Computed values

Calculations on C11H14N2O4 (space group P2_1) with r2SCAN+rVV10 yield a calculated minimum vertical gap between the valence and conduction bands of 3.09 eV.